Simulation summary

When tetragonal HfSb2 (#129) is calculated with MS1, the density of states within about 0.2 eV of the Fermi level is 0.367 states/eV per atom.
We ran r²SCAN on tetragonal ordered Ga0.75Al0.25P (#115) (+1.5% (001) biaxial strain) and found that its computed band gap is 1.66 eV.
We ran MEAM (force field) on L12-ordered PtFe3 (+3% (111) biaxial strain, out-of-plane dimension fixed) (remark: without LO-TO splitting) and found that its highest zone-center phonon is 200 cm⁻¹.
When monoclinic Cd2SnCs2Te4 (#12) (with the lattice vectors of Rb2SnCd2Te4) is calculated with r²SCAN, the lowest optical phonon at the zone centre (negative if imaginary) is 34.59 cm⁻¹, the mean electronic relative permittivity is 7.342 and the long-wavelength refractive index (mean over directions) is 2.710.